Compound & Symmetry & Method & Magnetic moment [μ_B/atom] \\
\hline
Ga$_{2}$GeS & #122 & HSE06 & 0.0 \\